Computed values

## AlCTi$_{2}$ (P6$_{3}$/mmc, #194), P bound to the C vacancy, vacancy creation plus P insertion beside 6 Ti, PH$_{3}$ dissociating to supply P and give off H$_{2}$, removed C at the pure element's chemical potential
r2SCAN results
remark: not checked against measurements
solution energy (without zero-point energy): 1.19 eV
solution energy (with zero-point energy): 1.03 eV

## clean Si(111)-2×2 with adatoms, reaction Si(SiH3)4(g) → Si(SiH3)3* + SiH3* (dissociative adsorption; Si(SiH3)3 goes to the Si adatom and SiH3 to the Si rest atom) at an adatom and the nearest rest atom (bare Si and bare Si), 1.54 nm² cell
r2SCAN+rVV10 results
length of the new Si-Si bond in the product (shorter of two): 2.34 Å
length of the new Si-Si bond in the product (longer of two): 2.35 Å

## baddeleyite-type hafnium(IV) oxide, silicon–vacancy defect pair (Si$_{\mathrm{Hf}}$–Va$_{\mathrm{Hf}}$), charge state -3, C1 symmetry
RPBE at r2SCAN's lattice results
mean distance from Si to 2 O neighbours (for the defect's Si): 1.593 Å

## copper (Cu) (Fm$\bar{3}$m, #225), (111) cleavage through a layer of substitutional Mn on Cu sites, 1 Mn per 2 primitive in-plane unit cells (planar density 9.04 × 10¹⁴ cm⁻²), electrically neutral cell, cleaved between layers initially 2.06 Å apart, Mn on the relaxed fracture surface
r2SCAN results
work function (of the face with Mn): 4.6 eV

## ordered Hf$_{0.5}$Zr$_{0.5}$O$_{2}$ (Pc, #7), tungsten–yttrium defect pair (W$_{\mathrm{Hf}}$–Y$_{\mathrm{Hf}}$), alloy with ordered site occupancies, energetically preferred defect structure taken separately for each charge
DD-r2SCAN results
remark: the supercell may bias an open shell's anisotropy; not checked against measurements
lowest principal value of the elastic dipole (positive if it expands the crystal) (charge 0): 1.3 eV
middle principal value of the elastic dipole (positive if it expands the crystal) (charge 0): 4.2 eV
highest principal value of the elastic dipole (positive if it expands the crystal) (charge 0): 5.9 eV

## c-[CCH$_{2}$CH$_{2}$CHCHCH$_{2}$CH$_{2}$CH]* + O* → c-[CCCH$_{2}$CH$_{2}$CHCHCH$_{2}$CH$_{2}$]* + OH* on Ir(100)
r2SCAN+rVV10//rev-vdW-DF2 results
remark: the same calculation in rev-vdW-DF2 missed its lab check
activation barrier from the separately adsorbed reactants: 0.42 eV

## Ga dangling bond (backed by three N) with added NH2 near the interface of Al2O3 on Al0.25Ga0.75N(0001), Al$_{2}$O$_{3}$/Al$_{0.25}$Ga$_{0.75}$N interface 1, gallium-polar (0001) orientation of the Al$_{0.25}$Ga$_{0.75}$N, 0.8 Å into the Al$_{0.25}$Ga$_{0.75}$N
HSE06 results
remark: one site in one model; the site was built around H, so may be tight; a lower structure may be missing; the passivant also bonds to other atoms; its depth differs with its charge; not checked against measurements
binding energy (positive if bound) relative to a free NH2 radical (charge 0 before and after): 3.13 eV
binding energy (positive if bound) relative to a free NH2 radical (Fermi level at the VBM of Al0.25Ga0.75N): 1.56 eV
binding energy (positive if bound) relative to a free NH2 radical (Fermi level at mid-gap of Al0.25Ga0.75N): 1.99 eV
binding energy (positive if bound) relative to a free NH2 radical (Fermi level at the CBM of Al0.25Ga0.75N): 2.83 eV

## wurtzite ZnO:Sc with 8.33% cation-site substitution and 4.17% of cation sites vacant for charge compensation, zero stress, one Zn$_{42}$Sc$_{4}$O$_{48}$ special quasirandom structure (SQS)
LDA results
remark: not checked against measurements
longitudinal sound speed along c at open circuit: 6.01 km/s